Calculated properties

[r2SCAN+rVV10 with HSE06 band edges] lithium niobate-structured LiNbO3 (11−20) with an Ag (111) overlayer: electron barrier height = 0.828 eV
[r2SCAN with HSE06 band edges] Sc on an InP (001) substrate (remark: this method failed a lab check: a barrier's change between two contacts on one III–V crystal; this method failed a lab check: a barrier's change between two nitrides or other such compounds on Si or Ge): electron barrier height = 0.0850 eV, hole barrier height = 1.25 eV
[r2SCAN+rVV10] monoclinic La2Si2O7 (001) on a tetragonal MgF2 (101) substrate: ideal work of separation = 1.20 J m-2, shortest nearest-neighbor distance across the interface = 1.96 angstrom, potential step due to the interface dipole = -0.288 eV
[r2SCAN+rVV10] SnS/Bi2Te3 vdW heterojunction (remark: unreliable, as it has next to no gap): E_b = 18.0 meV/Å², d_interlayer = 3.39 angstrom, interface dipole barrier = -0.110 eV
[r2SCAN+rVV10] face-centered cubic Al (110) on a half-Heusler NbFeSb (110) substrate (remark: this method failed a lab check: work of separation): ideal work of separation = 2.36 J m-2
[r2SCAN+rVV10] P63/mmc NiAs(10-10) on P3121 Te(10-10): shortest nearest-neighbor distance across the interface = 2.52 angstrom, potential step due to the interface dipole = 0.414 eV
[r2SCAN+rVV10] W(110) on HfO2(101) (tetragonal zirconia structure): vertical distance across the interface = 1.63 angstrom
[r2SCAN+rVV10 with HSE06 band edges] R-3m Ba3Nb2O8(0001) on R-3m Cs2O(0001): valence band offset E_v(Ba3Nb2O8) − E_v(Cs2O) = -2.45 eV, conduction band offset E_c(Ba3Nb2O8) − E_c(Cs2O) = 1.47 eV
[r2SCAN+rVV10] tetragonal TiAl3 (101) on a low-BaSi2O5 (100) substrate: shortest nearest-neighbor distance across the interface = 1.94 angstrom, potential step due to the interface dipole = 3.72 eV
[r²SCAN] Al2O3/BaTa interface (remark: a learned potential made the glass; this method failed a lab check: effective work function on HfO₂): effective work function = 3.26 eV
[r2SCAN+rVV10 with HSE06 band edges] Fm-3m Au(100) on I4/mmm Sr3Ti2O7(001) (remark: this method failed a lab check: a barrier's change between two metals on one substrate): electron barrier height = 1.68 eV, hole barrier height = 1.77 eV
[r²SCAN] BiY on amorphous SiO2 (remark: a learned potential made the glass): effective work function = 3.43 eV, vacuum work function of the electrode cleaved from the insulator = 3.29 eV, work of adhesion W_ad for rigid separation = 0.767 J m-2
[r2SCAN+rVV10 with HSE06 band edges] tetragonal InGaSb2 (001) [zincblende (100)]/h-YInO3 (10-10) interface: valence band offset E_v(InGaSb2) − E_v(YInO3) = 3.14 eV, conduction band offset E_c(InGaSb2) − E_c(YInO3) = -0.323 eV
[r²SCAN] Ru on an AlSb (001) substrate: energy per unit interface area = 1.15 J m-2
[r2SCAN+rVV10] rhombohedral perovskite-structured LaAlO3 (10−10) with a Pd (001) overlayer: vertical distance across the interface = 1.63 angstrom
[r2SCAN+rVV10] rhombohedral InBO3 (10-11) on a tetragonal Sr3SiO5 (110) substrate: ideal work of separation = 1.19 J m-2, shortest nearest-neighbor distance across the interface = 2.07 angstrom, potential step due to the interface dipole = 2.19 eV